First-principles data

PBEsol run on Mg2SiO4 (Fd-3m), -1.2% biaxial strain in the (001) plane finished: calculated energy gap = 5.05 eV; vs observed: unstrained Mg2SiO4 (forsterite, Pnma): band gap = 8.7 eV (300 K, normal-incidence specular reflectance)
MS1 run on In2GaBAs4 (Pmm2) (remark: doubtful: the cell isn't fully relaxed) finished: formation energy from the elements = -0.06 eV per atom
PBEsol run on Al3P2As (C222) (remark: without LO-TO splitting) finished: top zone-centre optical mode = 436 1/cm
LDA run on hcp Ag (P63/mmc) finished: average DOS within approximately ±0.2 eV of the Fermi level = 0.275 states/eV per atom, average Fermi velocity = 13.54 10⁵ m/s
r2SCAN run on monoclinic Hf₂Pt₂ZnHg (C2/m, No. 12), +1.6% biaxial strain in the (001) plane finished: lattice parameter a = 9.071 Å, lattice parameter b = 4.485 Å, c = 5.381 Å, theoretical density = 15.41 g/cm³, mean nearest-neighbour distance = 2.721 Å, shortest Zn–neighbor distance in the first coordination shell = 2.691 Å
PBEsol run on trigonal In₂AlP₃ (P-3m1, No. 164), -2% biaxial strain in the (0001) plane finished: average DOS within approximately ±0.2 eV of the Fermi level = 0.480 states/eV per atom, polarization-averaged intraband plasma energy = 5.651 eV, ħω_p,ab = 5.676 eV, ħω_p,c = 5.601 eV, product of resistivity and electron mean free path, averaged over directions = 11.26 10⁻¹⁶ Ω m², basal-plane resistivity scaling figure of merit (ρ0λ) = 10.93 10⁻¹⁶ Ω m²
HSE06 run on monoclinic Cu₂TaNbO₆ (C2/m, No. 12) finished: volume = 14.1 Å^3/atom
OFR2 run on tetragonal Ba₂AuAl₇ (P-4m2, No. 115) finished: formation energy from the elements = -0.37 eV per atom
TASK run on orthorhombic P₄Se₃ (Pnma, No. 62) finished: calculated energy gap = 2.23 eV
SevenNet-0 (machine-learned potential) run on MgPb5 (P-62m) finished: elastic stiffness coefficient c44 = 2.94 GPa, Poisson's ratio (Voigt–Reuss–Hill average) = 0.455, isotropic aggregate VP = 2.119 km/s, vt (polycrystal) = 0.612 km/s, Debye temperature from elastic constants = 66.53 K
PBEsol run on orthorhombic ordered MgTe₀.₇₅Se₀.₂₅ (Pmm2, No. 25) finished: formation energy from the elements = -0.91 eV per atom
PBEsol run on rhombohedral KAg₂YCl₆ (R-3, No. 148) finished: electron band mass = 0.48 m_0